First-principles data

[r2SCAN] LiHF2 (space group R-3m), (11-20) surface, ending in LiHF2 over LiHF2, from the bulk band edges: CBM depth below vacuum = 0.16 eV
[HSE06] C15H16AgN3O3S (space group P-1), (100) surface, ending in H (out of CH3S) over half a plane of H, C, half a plane of H, CH2S (out of CH3S) and C, from the bulk band edges: CBM depth below vacuum = 1.78 eV